HSE gives cubic Ni₂S₄Si (space group Fd3̄m) a calculated energy band gap of 1.9 eV. r²SCAN+rVV10 predicts that the (1 1 0) facet of cubic intermetallic V₃MnCo₄ (space group Im3̄m) has a surface formation energy of 2.9 J m-2.